Simulation summary

formula  system  method  remark  result
amorphous InGaZnO4 (cooled at 270 K/ps)  mean spectrum of 32 random O atoms, defect-free, 1 eV broadening, energy scale calibrated to ZnO's measured peak  r2SCAN with half a core hole  such values missed their lab check; a learned potential made the glass  oxygen K-edge photoabsorption onset (defined by σ reaching 0.25 Mb) 531.75 eV; spectral centroid Ec of the oxygen K-edge absorption in the range 528 to 548 eV 538.74 eV; energy of the absorption maximum in the single-peaked O K-edge spectrum 535.7 eV
amorphous oxide with a metal composition of In:Ga:Zn = 10:1:1  O atom (neighbours Ga at 1.87 Å (which has 5 O), In at 2.09 Å (6 O), In at 2.19 Å (5 O)), defect-free, melt-quenched sample 3, broadened by 1 eV, energy scale aligned to the experimental peak of ZnO  LAK with a full core hole on r2SCAN geometries  such values missed their lab check; a learned potential made the glass  oxygen K-edge photoabsorption onset (defined by σ reaching 0.25 Mb) 531.65 eV; spectral centroid Ec of the oxygen K-edge absorption in the range 528 to 548 eV 538.51 eV; O K-edge XAS peak position (1st of 2 peaks) 534.2 eV; O K-edge absorption peak energy (2nd of 2 peaks) 539.2 eV